Simulation summary

Ti-Zn-Al-In compound Ti6Zn2Al3In (I4mm)
functional: HSE12s
density of states within about 0.4 eV of the Fermi energy: 0.615 states/eV per atom
Ti3ZnAl2–Ti3ZnIn2 mixing energy (P4/mmm endmembers as reference): 3.735 meV/atom